r²SCAN run on Mn4Zn3GaGe4 (space group Amm2) finished: density of states within about 0.4 eV of the Fermi energy = 0.445 states/eV per atom, spin polarization near the Fermi level = -8.33 %, largest normal-mode wavenumber at the simulation cell's Brillouin-zone center = 282.1 cm^-1, largest local magnetic moment (spin contribution) = 2.752 Bohr magnetons, ΔH_mix relative to MnGaGe (I4/mmm) and MnZnGe (I4/mmm) = 2.203 meV/atom
BLYP run on δ-MoN (space group P63mc) finished: density of states within about 0.4 eV of the Fermi energy = 0.404 states/eV per atom
GGA-PBEsol run on P2SSe2 (space group Immm) (remark: doubtful) finished: density of states within about 0.4 eV of the Fermi energy = 0.305 states/eV per atom
GGA-PBEsol run on Al2B5N6P (space group R3m), under biaxial strain of +3% in the (0001) plane, other dimensions fixed finished: density of states within about 0.4 eV of the Fermi energy = 0.034 states/eV per atom, energy difference ΔE with respect to the unstrained lattice = 24.00 meV/atom, direction-averaged in-plane stress σip (positive for tension) = 15.48 GPa
DFT-LDA run on Rh5Cd (space group P4/mmm) finished: density of states within about 0.4 eV of the Fermi energy = 1.283 states/eV per atom
AM05 run on AuPbSb (space group F-43m) (remark: doubtful) finished: density of states within about 0.4 eV of the Fermi energy = 0.314 states/eV per atom
DFT-LDA run on MoCoPt2 (space group Cmcm) finished: density of states within about 0.4 eV of the Fermi energy = 1.150 states/eV per atom, spin polarization near the Fermi level = -10.52 %, largest local magnetic moment (spin contribution) = 0.689 Bohr magnetons
HSE run on Ag2CuAuSb2 (space group P-4m2) finished: density of states within about 0.4 eV of the Fermi energy = 0.248 states/eV per atom, largest normal-mode wavenumber at the simulation cell's Brillouin-zone center = 152.3 cm^-1, ΔH_mix relative to AgCuSb (P4/nmm) and AgAuSb (P4/nmm) = -1.115 meV/atom